Calculated properties

| formula | symmetry | functional | remark | result |
|---|---|---|---|---|
| HfCuSn | P-6m2 | DFT-PBEsol | doubtful | resistivity at 300 K 69 μΩ cm |
| CaLuLiS3 | C2/m | DFT-r2SCAN | - | static permittivity 16 |
| TaTiW2 | P2/m | DFT-PBEsol | without LO-TO splitting | top optical phonon 271 cm⁻¹ |
| In2SbBi | P-4m2 | DFT-r2SCAN | - | energy of formation -0.2 eV per atom |